Formula; Space group; Theory; Volume per atom [Å3/atom]
triclinic TlRe3Se4Cl2; P-1, triclinic; r2SCAN+rVV10; 23.6